Simulation summary

| formula | symmetry | functional | remark | result |
|---|---|---|---|---|
| ordered SnS₀.₂Te₀.₈ | #166 | PET-MAD-S 1.6 (machine-learned potential) | without LO-TO splitting | highest optical phonon frequency at Γ 175 1/cm |
| Cd4SiGeSe8 | Amm2 | GAM | doubtful: it includes the strain energy of another functional's geometry | ΔH_f -0.41 eV per atom |